Task: estimate the PET-OMat-S (machine-learned potential) result for Co6Pd (space group P-3m1) (-0.75% biaxial strain in the (0001) plane).
Answer: total energy per atom referenced to zero strain 1.565 meV per atom and average in-plane stress (tensile positive) -2.925 GPa